HISS predicts that Al7P2As5 (R3m, rhombohedral) has a calculated smallest direct gap of 3.386 eV. vdW-DF2 gives Li5H4F (R-3m, rhombohedral) a calculated smallest direct gap of 4.335 eV.